PBEsol predicts that the band of the antisymmetric C-H stretch of CH2 bonded to two C (mixed with the antisymmetric C-H stretch of CH2 bonded to C and Si; one mode per cell) at the reacting site before the step O-H* + O-Si(nPr)Cl2* → (O)2Si(nPr)Cl* + HCl (earlier: Si(nPr)Cl3 binds at O-H and loses Cl as HCl) on a-SiO2 surface at a coverage of 4.1 OH/nm² (slab model with a cell area of 1.5 nm²) (remark: not checked against measurements; one small patch, and a learned potential made the glass) has an infrared band strength per cell for out-of-plane polarisation of 2.1 km/mol.